Simulation summary

- CsHF [C2/m, No. 12]: AFQMC E_coh per atom 3.218 eV per atom
- AsSBr [P2_1/m, No. 11]: AFQMC E_coh per atom 2.745 eV per atom
- RbKCdO2 [I4mm]: AFQMC E_coh per atom 2.858 eV per atom
- NaHF [C2/m, No. 12]: AFQMC E_coh per atom 3.398 eV per atom
- B4AsP3 [Cm, No. 8]: AFQMC E_coh per atom 5.074 eV per atom
- zinc-blende CdTe [F-43m, No. 216]: AFQMC E_coh per atom 2.295 eV per atom; vs measured: cohesive energy 2.1 eV per atom
- Ca2CdO3 [P-3m1]: AFQMC E_coh per atom 4.727 eV per atom
- CsRbH2Cl4 [I422]: AFQMC E_coh per atom 2.912 eV per atom
- B4PN3 [Imm2, No. 44]: AFQMC E_coh per atom 5.988 eV per atom
- MgZnS2 [R3m]: AFQMC E_coh per atom 3.592 eV per atom
- Li4HF3 [Pm-3m, No. 221]: AFQMC E_coh per atom 3.965 eV per atom
- InHF2 [C2/m, No. 12]: AFQMC E_coh per atom 3.337 eV per atom
- KInO2 [R-3m, No. 166]: AFQMC E_coh per atom 4.100 eV per atom
- AgAlS2 [R-3m, No. 166]: AFQMC E_coh per atom 4.017 eV per atom